Within r2SCAN on HSE06 geometries, a defect pair of vanadium incorporated on the silicon sublattice and a hydrogen interstitial defect in 4H-silicon carbide (4H polytype, charge +1, spin 1/2, on the quasi-cubic site of Si, about C1 symmetry, nucleus: Si with 4 C at 1.85 to 1.95 Å and 1 V at 2.62 Å, 2.62 Å from the atom with the most spin) is found to have a net spin on the atom (in its Voronoi cell) of 0.018 electrons.
Rhenium incorporated on the hafnium sublattice in monoclinic hafnium oxide (charge +2, spin 1/2, about C1 symmetry, nucleus: Re with 7 O at 1.86 to 2.20 Å, part of the defect and with the most spin) was studied in PBEsol on HSE06 geometries, where its net spin on the atom (in its Voronoi cell) equals 0.676 electrons.